DFT results

alpha-quartz SiO2, complex formed by an oxygen vacancy and substitutional fluorine on the oxygen site (VO–FO), charge 0, spin 1/2, about C1 symmetry, nucleus: O with 2 Si at 1.62 to 1.65 Å, 1.65 Å from the atom with the most spin, the higher in isotropic coupling's size of 2 such by r²SCAN on HSE06 geometries → electric quadrupole interaction constant eQV_zz/h of O-17 -5.13 MHz, Voronoi spin population of the atom 0.055 electrons
gas-phase negative ion formation via e⁻ + Nb(O)H3 → NbH3 + O⁻ by B2GP-PLYP-D3(BJ)//ωB97X-D3(BJ) (remark: not checked against measurements; a structure keeps a stray imaginary mode) → thermochemical reaction threshold ΔE(0 K) 6.82 eV
wurtzite AlN with Zn on 8.33% of the cation sites and Sn on 8.33% of the cation sites, stress-free, one quasi-random Al40Zn4Sn4N48 cell by r²SCAN+rVV10 (remark: not checked against measurements) → lattice constant a 3.148 angstrom, lattice constant c 5.050 angstrom
β-phase Si3N4(0001) with surface group densities of 6.0 nm⁻² (NH2) and 6.0 nm⁻² (NH), reaction N-H* + HfCp(NMe2)3 → N-Hf(C5H5)(NMe2)2* + HNMe2 (first ligand exchange), 1.50 nm² surface cell by ωB97M-V//r²SCAN+rVV10 (remark: not checked against measurements) → adsorption energy prior to reaction, negative for binding -0.93 eV, ΔE_rxn from the separated reactants to the separated products -0.53 eV, energy change from the separated reactants to the separated products, at the energetically preferred site found -0.63 eV, energy change from separated reactants to products still adsorbed on the surface -0.17 eV
o-Hf0.5Zr0.5O2(100) on a-Al2O3, O atom (bonded to 2 Hf at 2.07 to 2.15 Å and 1 Zr at 2.10 Å; 2.1 Å into the orthorhombic Hf0.5Zr0.5O2 from the interface) in a stack by r²SCAN ΔSCF on HSE06 geometries (remark: atoms' shifts narrowly missed their lab check; one small model of the interface; the alloy is an ordered stand-in) → O 1s BE shift (vs. mean line inside orthorhombic Hf0.5Zr0.5O2) -0.27 eV
CH2C(O)CHC(CH2)O adsorbed on Ru(10-15) by rev-vdW-DF2 (remark: this method missed its lab check) → formation energy taking CH4(g), H2O(g) and H2(g) as reference states 3.20 eV
self-localized holes in the peroxide configuration (q = +2) in an amorphous In-Ga-O network with 1 In to every 2 Ga, within a few Å of a VBM O site, initial bond lengths: O–Ga 1.80 Å, O–In 2.13 and 2.20 Å by hybrid DFT (HSE06) (remark: a learned potential made the glass; not checked against measurements, and a related check on crystals missed; a single hole may be bound too weakly; one site in one model) → effective correlation energy U -0.70 eV
Zn atom dissolved interstitially in amorphous MgAl2O4, EF = (E_VBM + E_CBM)/2 by r²SCAN+rVV10 on r²SCAN geometries (remark: not checked against measurements; a learned potential made the glass) → preferred charge state 2 e
amorphous InGaZnO_x (In/Ga/Zn molar ratio 3/1/2), O atom (bonded to 2 Ga and 1 Zn; 3.36 Å from the defect) at interstitial H (charge +1; as a hydroxyl; nearest metals Zn at 2.5 Å, In at 2.5 Å, Zn at 2.7 Å, In at 2.8 Å and Ga at 3.5 Å) by LAK on r²SCAN geometries (remark: such values missed their lab check; a learned potential made the glass; includes a lasting rearrangement of the glass) → C_Q(¹⁷O) 2.78 MHz
F occupying the oxygen site in amorphous 2:1:3 In-Ga-Zn oxide, total charge +1, fluoride configuration, first shell of F: 3 Zn at 2.00, 2.07 and 2.19 Å by DFT (r2SCAN) (remark: a learned potential made the glass) → harmonic wavenumber of the highest localised defect vibration (host immobilised) 344 cm^-1, net Bader charge of that fluorine atom -0.79 e
N vacancy at the 180° domain wall on (10-10) in wurtzite AlN, zigzag IDB*, defect charge +3 e, 1 defect/93 Å² of domain wall, wall constrained to stay flat while moving by r²SCAN on r²SCAN+rVV10 geometries (remark: not checked against measurements; uncorrected for its images' field, which can attract the wall) → activation energy for the domain wall to step through the defect (easier direction) 2.149 eV, energy barrier for the domain wall to step through the defect in the harder direction 3.197 eV, highest overall energy barrier for domain-wall motion past the defect in the easier direction 3.649 eV, overall activation energy for the domain wall to cross the defect, harder direction 3.831 eV
GaN [P63mc, #186], extrinsic-type stacking fault on the (0001) plane, with a periodicity of 54 Å by DFT (r2SCAN) (remark: not checked against measurements) → theoretical band-gap shrinkage 0.118 eV, valence band edge shift with respect to the perfect crystal 0.063 eV, ΔEc relative to the perfect crystal (positive = higher in energy) -0.054 eV